Computed values

rhombohedral GeAs2Te4 in R-3m, No. 166, Fe_{Ge}, 25% Fe substitution by rVV10 -> total magnetization of the cell 4 μ_B, max. atomic spin moment m_s 3.077 μ_B
hexagonal Ti2TaZn6 in P6/mmm, No. 191 by HSE06 (remark: doubtful: it includes the strain energy of another functional's geometry) -> formation enthalpy -0.1 eV per atom